Relaxed structures from a DFT study of Sn on Zn's site at the threading screw (c-type) dislocation in ZnO (P63mc)

They can include metastable forms and reference structures, such as a clean host or a free molecule. Learned potentials proposed many of the starting structures, and made any amorphous part.

The defect in the dipole's cell (O336SnZn335), relaxed in r2SCAN:
672
Lattice="17.7143 -19.567 2.6031 20.9673 19.567 -2.603 0 0 10.4225" pbc="T T T"
O 27.65 12.125 -1.487
O 18.056 12.098 -1.401
O 16.492 14.866 -1.415
O 21.238 12.125 -1.268
O 24.447 12.134 -1.296
O 19.629 14.958 -1.17
Zn 14.754 10.242 -1.062
O 22.843 14.953 -1.108
Zn 27.701 10.242 -0.91
Zn 16.389 12.981 -0.869
O 21.212 17.767 -0.852
Zn 26.081 7.447 -0.769
Zn 16.394 7.479 -0.85
Zn 18.007 10.231 -0.792
Zn 19.613 7.435 -0.663
Zn 21.229 10.246 -0.675
Zn 24.463 10.252 -0.712
Zn 26.091 13.044 -0.703
Zn 19.612 13.054 -0.654
Zn 17.992 4.651 -0.571
Zn 22.851 7.446 -0.635
Zn 22.847 13.048 -0.597
Zn 17.985 15.854 -0.563
Zn 24.486 4.647 -0.52
Zn 21.235 4.653 -0.468
Zn 21.226 15.842 -0.415
Zn 19.632 1.879 -0.222
Zn 22.88 1.873 -0.209
O 5.122 4.649 -0.109
O 32.306 1.903 0.031
Zn 1.863 0.902 0.087
Zn 5.107 0.892 0.094
Zn 37.288 0.896 0.115
O 8.3 4.77 0.091
Zn 14.603 -0.884 0.196
Zn 24.468 -0.885 0.154
Zn 8.307 0.847 0.195
Zn 33.951 0.924 0.188
O 9.766 2.124 0.178
O 34.039 4.672 0.214
Zn 27.703 -0.809 0.281
O 9.989 7.454 0.428
Zn 16.345 -3.659 0.529
Zn 6.722 3.663 0.504
O 11.455 -4.64 0.623
Zn 26.028 -3.656 0.599
O 11.646 4.642 0.611
O 11.594 10.256 0.578
O 30.945 -4.638 0.71
O 30.791 4.643 0.704
Zn 11.539 1.539 0.758
O 13.212 7.461 0.794
Zn 13.13 -3.583 0.866
Zn 32.488 3.61 0.926
Zn 9.825 3.919 0.932
Zn 8.277 6.573 0.864
O 29.237 7.448 0.92
O 14.808 10.267 0.919
Zn 27.602 -6.575 0.97
Zn 29.145 -3.877 1.036
O 8.279 -4.611 1.093
O 32.702 -1.955 1.075
Zn 30.847 -1.642 1.098
O 13.447 1.992 1.089
O 14.834 4.693 1.146
O 16.426 7.464 1.129
O 27.63 10.247 1.068
O 16.413 13.081 1.106
Zn 11.564 -6.495 1.248
O 9.954 -1.713 1.204
O 27.61 4.619 1.174
Zn 11.537 6.52 1.226
O 26.023 7.443 1.206
O 18.024 10.266 1.185
Zn 30.858 -6.522 1.335
O 29.289 1.69 1.285
O 19.615 7.43 1.315
O 22.825 7.44 1.345
O 21.222 10.266 1.303
O 24.426 10.273 1.265
O 19.62 13.099 1.324
O 26.038 13.092 1.278
Zn 9.95 -9.322 1.385
O 5.1 -4.613 1.404
O 17.995 4.606 1.409
Zn 30.913 6.485 1.355
Zn 13.138 9.332 1.392
O 22.826 13.088 1.38
O 18.008 15.927 1.415
Zn 9.972 -3.691 1.513
O 21.217 4.612 1.513
O 24.44 4.611 1.463
Zn 29.302 9.31 1.541
Zn 14.741 12.132 1.546
Zn 8.349 -6.51 1.618
Zn 32.527 -3.849 1.64
O 6.708 -1.809 1.581
Zn 29.306 3.684 1.585
O 21.222 15.897 1.563
O 3.489 -1.807 1.736
O 35.682 -1.769 1.659
O 16.357 1.767 1.673
O 26.065 1.798 1.665
Zn 13.146 3.823 1.663
Zn 27.691 6.51 1.715
Zn 14.754 6.583 1.662
Zn 16.367 9.343 1.707
O 19.597 1.802 1.759
O 22.841 1.803 1.775
Zn 26.063 9.312 1.807
Zn 17.986 12.125 1.83
Zn 27.665 12.082 1.752
Zn 16.355 14.925 1.801
Zn 17.974 6.515 1.909
Zn 19.602 9.314 1.893
Zn 22.836 9.322 1.932
Zn 24.452 12.124 1.935
Zn 6.757 -3.741 2.006
Zn 16.336 3.72 2.003
Zn 21.218 6.519 2.017
Zn 24.457 6.519 1.963
Zn 21.212 12.123 1.963
O 17.932 -0.993 2.095
O 21.212 -0.981 2.092
O 24.487 -0.987 2.141
O 1.864 0.983 2.07
O 5.129 0.984 2.082
O 37.274 1 2.101
Zn 26.097 3.739 2.079
Zn 19.584 14.928 2.063
Zn 22.832 14.912 2.124
Zn 3.505 -3.732 2.169
O 14.568 -1.047 2.229
O 8.353 1.012 2.195
O 33.929 1.097 2.244
Zn 19.587 3.731 2.189
Zn 22.839 3.731 2.207
O 27.763 -1.041 2.293
Zn 8.26 -0.926 2.279
Zn 34.031 -0.881 2.252
Zn 11.063 -0.646 2.262
Zn 14.634 0.959 2.296
O 19.582 -14.915 2.433
O 22.833 -3.751 2.407
O 19.578 -3.75 2.378
Zn 5.116 -0.957 2.438
Zn 30.455 0.686 2.363
Zn 27.628 0.917 2.358
Zn 21.203 17.696 2.375
O 16.317 -14.914 2.521
O 16.324 -3.751 2.508
Zn 1.872 -0.948 2.478
Zn 37.3 -0.94 2.462
Zn 17.965 0.947 2.465
Zn 21.216 0.951 2.503
Zn 24.462 0.959 2.498
O 6.749 3.753 2.494
O 17.96 -12.13 2.629
O 21.206 -12.122 2.603
O 19.585 -9.324 2.643
O 17.966 -6.525 2.616
O 21.203 -6.526 2.567
O 26.08 -3.753 2.582
O 24.422 -12.085 2.729
O 22.817 -9.309 2.682
O 24.452 -6.533 2.677
O 11.543 1.118 2.699
O 14.72 -12.105 2.814
O 16.352 -9.333 2.757
O 14.723 -6.569 2.82
Zn 19.574 -1.826 2.81
Zn 22.834 -1.826 2.835
Zn 3.492 1.825 2.801
O 8.345 6.561 2.84
O 26.069 -9.338 2.876
O 27.68 -6.558 2.945
O 13.079 -3.794 2.854
Zn 16.298 -1.805 2.86
Zn 6.714 1.822 2.915
Zn 35.662 1.831 2.893
O 9.949 3.846 2.883
O 32.457 3.877 2.904
Zn 17.963 -15.884 3.002
Zn 21.2 -15.89 2.99
O 13.097 -9.316 3.02
O 29.289 -3.786 3.004
Zn 26.075 -1.817 2.971
O 30.913 -1.079 2.964
O 9.984 9.309 3.029
O 11.461 -12.114 3.126
Zn 17.973 -4.62 3.129
Zn 21.196 -4.623 3.077
Zn 5.095 4.625 3.112
Zn 14.729 -15.899 3.165
Zn 19.589 -13.087 3.181
Zn 22.804 -13.089 3.234
Zn 19.591 -7.445 3.235
O 11.489 -6.504 3.228
Zn 24.418 -4.628 3.18
Zn 9.817 1.915 3.221
O 11.599 6.49 3.208
Zn 16.362 -13.088 3.281
Zn 17.988 -10.277 3.302
Zn 21.197 -10.266 3.27
Zn 22.801 -7.432 3.271
O 30.921 -6.493 3.319
Zn 14.775 -4.672 3.324
O 30.842 6.514 3.336
Zn 24.394 -10.239 3.396
O 9.88 -9.309 3.363
Zn 16.391 -7.457 3.354
Zn 13.197 -1.933 3.417
Zn 32.593 2.015 3.448
Zn 8.251 4.675 3.397
Zn 34.155 4.709 3.39
O 13.203 9.284 3.372
Zn 13.144 -13.064 3.529
Zn 14.767 -10.254 3.486
Zn 26.006 -7.462 3.46
Zn 27.586 -4.671 3.477
O 9.767 -3.835 3.482
Zn 29.177 -1.884 3.464
O 29.078 3.886 3.547
O 29.244 9.321 3.521
O 14.822 12.091 3.523
Zn 13.164 -7.451 3.65
O 8.249 -6.545 3.597
O 32.528 -3.651 3.614
O 13.141 3.581 3.631
O 14.788 6.453 3.636
Zn 9.922 7.437 3.646
Zn 27.639 -10.246 3.654
O 27.593 6.576 3.693
O 16.412 9.277 3.684
O 27.631 12.114 3.73
Zn 11.548 -10.268 3.797
Zn 29.247 -7.437 3.773
Zn 11.545 -4.621 3.821
O 26.017 9.337 3.784
Zn 11.535 10.242 3.814
O 18.044 12.09 3.805
O 16.469 14.885 3.77
Zn 30.834 -4.63 3.943
Zn 11.474 4.634 3.865
Zn 30.886 4.606 3.894
O 18.003 6.459 3.888
O 24.42 6.479 3.943
O 19.628 9.28 3.87
O 22.829 9.304 3.911
O 21.234 12.122 3.943
O 24.439 12.149 3.913
Zn 9.949 -7.456 4.014
O 6.68 -3.646 3.995
O 11.349 -1.375 3.975
O 30.712 1.613 3.959
O 16.373 3.644 3.981
O 21.219 6.475 3.994
Zn 13.121 7.432 4.043
O 19.63 14.941 4.043
O 3.468 -3.672 4.148
O 26.019 3.649 4.067
Zn 29.304 7.449 4.133
O 22.845 14.958 4.104
O 19.594 3.673 4.166
O 22.811 3.67 4.185
Zn 14.751 10.228 4.155
Zn 32.407 -1.804 4.286
O 8.182 -0.792 4.258
O 34.086 -0.774 4.265
O 14.615 0.842 4.295
O 27.539 0.78 4.346
Zn 14.688 4.605 4.338
Zn 27.686 10.233 4.31
Zn 16.381 13.004 4.325
Zn 8.273 -4.762 4.375
Zn 9.56 -2.142 4.354
O 5.062 -0.876 4.417
O 37.313 -0.874 4.44
O 17.941 0.891 4.442
Zn 12.771 1.723 4.351
Zn 28.885 2.184 4.424
Zn 16.35 7.424 4.358
Zn 26.033 7.493 4.448
Zn 17.986 10.22 4.412
O 21.231 17.762 4.358
O 1.857 -0.887 4.457
O 21.193 0.893 4.481
O 24.409 0.875 4.476
Zn 27.599 4.788 4.461
Zn 19.588 7.43 4.544
Zn 21.214 10.243 4.536
Zn 24.442 10.271 4.5
Zn 26.083 13.058 4.51
Zn 5.103 -4.653 4.63
Zn 17.94 4.635 4.642
Zn 22.827 7.45 4.578
Zn 19.602 13.039 4.557
Zn 22.836 13.054 4.615
Zn 17.976 15.824 4.645
Zn 21.2 4.653 4.742
Zn 24.437 4.656 4.688
O 16.352 -1.871 4.849
O 19.598 -1.871 4.791
O 22.854 -1.879 4.817
Zn 35.643 -1.845 4.845
O 3.528 1.875 4.782
Zn 16.245 1.854 4.803
Zn 21.222 15.838 4.794
Zn 6.677 -1.871 4.902
O 6.823 1.861 4.899
O 35.72 1.905 4.879
O 17.961 -15.807 4.982
O 21.212 -15.818 4.97
Zn 3.47 -1.878 4.973
O 26.133 -1.885 4.96
Zn 19.558 1.876 4.98
Zn 22.807 1.88 5.013
Zn 26.02 1.878 4.969
O 14.716 -15.792 5.145
O 17.966 -4.643 5.108
O 21.216 -4.649 5.057
O 5.155 4.638 5.095
O 19.596 -13.036 5.159
O 22.83 -13.035 5.214
O 21.214 -10.239 5.249
O 19.594 -7.441 5.214
O 22.835 -7.437 5.25
O 24.473 -4.656 5.162
O 10.154 1.88 5.152
O 16.35 -13.024 5.26
O 17.986 -10.251 5.28
O 16.382 -7.474 5.331
O 14.79 -4.765 5.303
Zn 17.981 -0.886 5.317
Zn 21.221 -0.896 5.32
Zn 1.895 0.902 5.299
Zn 5.153 0.892 5.311
Zn 37.342 0.9 5.327
Zn 17.953 -17.732 5.41
O 24.442 -10.236 5.372
O 26.066 -7.474 5.436
O 27.696 -4.704 5.449
O 13.325 -2.119 5.392
O 29.414 -1.953 5.448
Zn 24.465 -0.894 5.365
Zn 14.781 -0.841 5.41
Zn 8.498 0.885 5.398
O 32.717 2.203 5.424
O 8.411 4.645 5.367
O 34.158 4.817 5.369
O 13.12 -12.96 5.503
O 14.736 -10.211 5.464
Zn 27.72 -0.864 5.529
Zn 34.143 0.893 5.454
O 13.099 -7.447 5.633
Zn 19.597 -3.671 5.611
Zn 22.825 -3.68 5.636
O 10.004 7.437 5.626
Zn 19.591 -14.941 5.665
Zn 16.364 -3.658 5.719
Zn 6.744 3.658 5.735
Zn 16.371 -14.933 5.758
Zn 21.201 -12.121 5.835
O 11.492 -10.245 5.777
O 29.326 -7.469 5.753
Zn 17.994 -6.474 5.843
Zn 21.205 -6.478 5.801
O 11.445 -4.635 5.819
Zn 26.049 -3.676 5.817
O 11.636 4.639 5.837
O 11.594 10.237 5.792
Zn 17.995 -12.132 5.862
Zn 19.599 -9.299 5.876
Zn 22.803 -9.292 5.92
Zn 24.427 -6.487 5.911
O 30.971 -4.676 5.922
O 30.795 4.659 5.898
Zn 14.792 -12.094 6.036
Zn 24.392 -12.108 5.976
Zn 16.406 -9.323 5.992
O 9.877 -7.451 5.997
Zn 11.553 -1.538 5.971
Zn 30.933 1.66 6.022
O 13.202 7.437 6.019
Zn 26.026 -9.328 6.107
Zn 14.81 -6.572 6.071
Zn 13.265 -3.916 6.144
Zn 9.961 3.581 6.076
Zn 8.331 6.486 6.059
O 29.228 7.485 6.117
O 14.809 10.244 6.132
Zn 13.162 -9.32 6.248
Zn 27.635 -6.541 6.17
Zn 29.24 -3.764 6.232
Zn 32.635 3.974 6.226
O 8.258 -4.686 6.35
O 9.648 -1.986 6.297
O 32.685 -1.898 6.335
O 14.812 4.609 6.31
O 16.41 7.432 6.334
O 27.643 10.294 6.289
O 16.453 13.004 6.303
Zn 11.554 -12.127 6.365
Zn 11.552 -6.517 6.43
O 13.136 1.713 6.422
O 28.999 2.053 6.359
O 27.586 4.727 6.432
O 26.007 7.49 6.424
O 18.032 10.227 6.389
Zn 11.523 6.49 6.464
Zn 30.903 6.532 6.535
O 19.619 7.421 6.524
O 21.228 10.263 6.515
O 24.426 10.293 6.478
O 19.635 13.085 6.538
O 26.054 13.112 6.489
Zn 9.951 -9.326 6.592
Zn 30.861 -6.533 6.571
O 5.098 -4.6 6.61
O 17.995 4.61 6.625
O 22.826 7.443 6.557
Zn 13.139 9.311 6.603
O 22.837 13.095 6.593
O 18.04 15.911 6.632
Sn 30.949 -0.778 6.717
Zn 13.119 3.688 6.729
O 21.223 4.611 6.723
O 24.437 4.618 6.666
Zn 14.754 12.113 6.746
Zn 32.491 -3.794 6.846
O 35.743 -1.812 6.835
O 16.384 1.811 6.8
Zn 14.742 6.506 6.835
Zn 29.309 9.343 6.755
O 21.245 15.898 6.772
Zn 8.337 -6.578 6.866
Zn 9.944 -3.82 6.871
O 6.737 -1.762 6.875
O 26.089 1.78 6.94
Zn 16.366 9.313 6.908
O 3.5 -1.799 6.955
O 19.603 1.809 6.963
O 22.848 1.805 6.994
Zn 29.282 3.873 6.966
Zn 27.678 6.61 6.966
Zn 26.07 9.361 7.027
Zn 18.02 12.077 7.043
Zn 16.445 14.821 7.027
Zn 17.974 6.519 7.119
Zn 19.615 9.3 7.105
Zn 22.845 9.324 7.143
Zn 24.47 12.144 7.148
Zn 6.756 -3.716 7.206
Zn 16.335 3.741 7.225
Zn 21.223 6.516 7.229
Zn 24.46 6.524 7.176
Zn 21.232 12.119 7.176
O 17.96 -0.98 7.306
O 21.22 -0.976 7.303
O 24.477 -0.988 7.348
O 1.889 0.985 7.283
O 5.164 0.998 7.295
O 37.308 0.991 7.315
Zn 26.095 3.736 7.277
Zn 19.617 14.915 7.271
Zn 22.857 14.921 7.335
O 17.985 -17.68 7.391
Zn 3.505 -3.727 7.386
O 14.735 -1.009 7.412
O 34.071 0.999 7.447
O 8.529 1.054 7.433
Zn 19.591 3.735 7.394
Zn 22.845 3.733 7.425
Zn 8.456 -0.954 7.5
O 27.775 -1.007 7.527
Zn 34.144 -0.945 7.504
Zn 12.031 0.642 7.479
Zn 14.832 0.927 7.496
O 19.608 -14.914 7.645
O 22.829 -3.751 7.616
O 19.589 -3.743 7.591
Zn 27.832 1.025 7.599
Zn 21.231 17.696 7.588
O 16.356 -14.897 7.738
O 16.339 -3.748 7.71
Zn 1.881 -0.945 7.694
Zn 5.128 -0.942 7.665
Zn 37.323 -0.948 7.674
Zn 17.974 0.961 7.662
Zn 21.219 0.955 7.713
Zn 24.478 0.957 7.72
O 6.765 3.755 7.713
O 17.983 -12.122 7.841
O 21.227 -12.129 7.815
O 17.977 -6.524 7.823
O 21.21 -6.532 7.78
O 26.063 -3.75 7.797
O 19.598 -9.326 7.855
O 22.832 -9.329 7.897
O 24.448 -6.539 7.89
O 11.544 -1.118 7.918
O 14.767 -12.05 8.014
O 24.462 -12.138 7.95
O 16.373 -9.314 7.969
O 14.745 -6.556 8.048
Zn 19.592 -1.821 8.029
Zn 3.52 1.833 8.007
O 8.36 6.569 8.034
O 26.067 -9.366 8.083
O 27.661 -6.615 8.144
O 13.14 -3.842 8.096
Zn 16.373 -1.819 8.134
Zn 22.835 -1.827 8.05
O 30.796 1.127 8.125
Zn 6.796 1.808 8.064
Zn 35.708 1.827 8.139
O 10.011 3.797 8.064
Zn 17.988 -15.881 8.217
Zn 21.224 -15.89 8.201
O 13.105 -9.3 8.229
O 29.234 -3.911 8.201
Zn 26.072 -1.802 8.163
O 32.488 3.829 8.17
O 9.979 9.312 8.243
Zn 17.989 -4.622 8.331
Zn 21.2 -4.629 8.29
Zn 5.112 4.619 8.335
Zn 14.757 -15.879 8.361
Zn 19.605 -13.088 8.395
O 11.481 -12.088 8.351
Zn 19.598 -7.448 8.447
O 11.489 -6.483 8.413
Zn 24.407 -4.633 8.393
Zn 13.272 -1.914 8.441
O 11.597 6.504 8.445
Zn 16.38 -13.073 8.49
Zn 22.819 -13.103 8.451
Zn 18 -10.274 8.518
Zn 21.205 -10.274 8.483
Zn 22.803 -7.448 8.482
O 30.962 -1.645 8.495
Zn 32.536 1.859 8.481
Zn 8.313 4.669 8.534
O 30.843 6.494 8.518
Zn 24.406 -10.283 8.604
O 9.884 -9.276 8.574
Zn 16.412 -7.45 8.582
O 30.919 -6.525 8.551
Zn 14.836 -4.673 8.61
Zn 9.896 1.934 8.626
O 13.203 9.306 8.583
Zn 14.786 -10.213 8.705
Zn 25.988 -7.496 8.668
Zn 27.538 -4.736 8.666
Zn 29.08 -2.013 8.661
O 13.325 3.837 8.698
Zn 34.181 4.67 8.668
O 29.25 9.301 8.733
O 14.821 12.109 8.731
Zn 13.204 -12.959 8.766
O 8.301 -6.448 8.841
O 32.63 -3.85 8.819
O 9.947 -3.578 8.839
O 14.84 6.545 8.816
Zn 27.639 -10.269 8.864
Zn 13.165 -7.433 8.851
O 29.259 3.629 8.925
O 27.646 6.487 8.937
Zn 9.919 7.441 8.868
O 16.428 9.318 8.889
Zn 11.551 -10.234 9.011
Zn 29.24 -7.454 8.985
Zn 11.545 4.618 9.036
O 26.041 9.307 9.002
Zn 11.531 10.247 9.02
Zn 11.614 -4.632 9.074
Zn 30.845 -4.629 9.121
O 18.022 6.474 9.101
O 19.641 9.283 9.084
O 22.84 9.3 9.122
Zn 9.968 -7.428 9.248
O 6.716 -3.638 9.184
O 11.746 1.382 9.189
O 16.414 3.648 9.215
Zn 30.959 4.621 9.151
O 21.237 6.475 9.207
O 24.441 6.472 9.153
Zn 13.138 7.449 9.233
O 26.05 3.651 9.254
O 3.497 -3.668 9.364
O 19.63 3.672 9.374
O 22.846 3.671 9.402
Zn 29.326 7.433 9.367
Zn 8.399 -4.603 9.544
Zn 32.601 -2.006 9.494
O 8.47 -0.833 9.5
O 34.144 -0.824 9.493
O 14.917 0.794 9.477
Zn 6.74 -7.421 9.562
Zn 10.307 -1.722 9.558
O 5.147 -0.885 9.642
O 18.039 0.88 9.642
O 27.8 0.853 9.589
Zn 29.673 1.734 9.636
Zn 13.538 2.142 9.569
Zn 27.726 4.634 9.627
Zn 14.819 4.761 9.594
O 1.89 -0.891 9.673
O 37.335 -0.881 9.654
O 21.254 0.891 9.692
O 24.502 0.885 9.698
Zn 5.149 -4.631 9.843
O 19.579 -1.869 10.01
O 22.856 -1.873 10.033
Zn 6.841 -1.85 10.007
O 3.491 1.876 9.989
O 16.279 -1.858 10.119
Zn 35.691 -1.867 10.094
O 6.738 1.878 10.052
Zn 16.421 1.872 10.123
Zn 26.184 1.869 10.085
O 35.626 1.871 10.13
O 17.972 -15.807 10.198
O 21.223 -15.81 10.18
Zn 3.526 -1.869 10.176
O 26.136 -1.869 10.155
O 17.938 -4.637 10.314
O 21.203 -4.646 10.269
O 14.721 -15.805 10.35
O 19.592 -13.029 10.373
O 22.829 -13.04 10.428
O 19.577 -7.435 10.427
O 24.458 -4.652 10.374
O 12.95 -1.877 10.372
O 16.347 -13.022 10.471
O 17.967 -10.236 10.496
O 21.205 -10.237 10.461
O 22.823 -7.436 10.46
Zn 17.947 -0.89 10.534
Zn 21.213 -0.898 10.532
Zn 17.978 -17.732 10.625
O 24.432 -10.243 10.579
O 26.041 -7.491 10.646
O 16.339 -7.434 10.557
O 27.63 -4.749 10.649
O 14.682 -4.646 10.58
O 29.256 -2.044 10.643
O 13.125 -12.998 10.739
O 14.726 -10.215 10.682
O 13.083 -7.441 10.83
Zn 19.579 -3.674 10.822
Zn 22.813 -3.677 10.85
Zn 19.601 -14.935 10.876
Zn 16.375 -14.932 10.96
Zn 21.202 -12.121 11.047
O 11.49 -10.248 10.989
O 29.312 -7.459 10.97
Zn 21.194 -6.478 11.012
Zn 17.989 -12.122 11.073
Zn 19.591 -9.296 11.088
Zn 22.799 -9.293 11.127
Zn 17.979 -6.468 11.062
Zn 24.415 -6.484 11.12
Zn 24.402 -12.12 11.174
Zn 16.386 -9.295 11.205
O 9.887 -7.443 11.223
Zn 14.791 -12.096 11.261
Zn 26.013 -9.342 11.32
Zn 14.754 -6.491 11.269
Zn 13.156 -9.306 11.463
Zn 11.551 -12.131 11.568
O 17.944 -17.688 12.607
